First-principles data

Task: estimate the DFT-HSE06 result for the sodium silver gold oxide Na2AgAuO4 (P2/m).
Answer: calculated minimum direct energy gap 2.70 eV

Task: estimate the DFT-HSE06 result for TlPbTiTaS6 (P21/m).
Answer: calculated minimum direct energy gap 1.01 eV

Task: estimate the DFT-HSE06 result for PdGeS3 (C2/m).
Answer: calculated minimum direct energy gap 2.42 eV and calculated electronic band gap Eg with SOC included 2.17 eV

Q: What does DFT-HSE06 give for the sodium indium tin germanide NaInSn3Ge2 (P21212)?
A: The calculated minimum direct energy gap is 0.67 eV.

Q: What does DFT-HSE06 give for Sr3Ir2O8 (P21/m)?
A: The calculated minimum direct energy gap is 2.23 eV.

Task: estimate the DFT-HSE06 result for the yttrium bismuth aluminum oxide Y3BiAl2O9 (P21/c).
Answer: calculated minimum direct energy gap 4.37 eV

Task: estimate the r2SCANh result for Si11As4 (F-43m).
Answer: calculated minimum direct energy gap 1.29 eV, density ρ 3.23 g/cm^3 and formation energy ΔEcp relative to the most competing phases 42 meV atom⁻¹

Experimentally, MnF2 (P42/mnm) has a band gap of 9.0 eV (rutile).
Task: estimate the DFT-HSE06 result for rutile manganous fluoride (P42/mnm).
Answer: calculated minimum direct energy gap 4.87 eV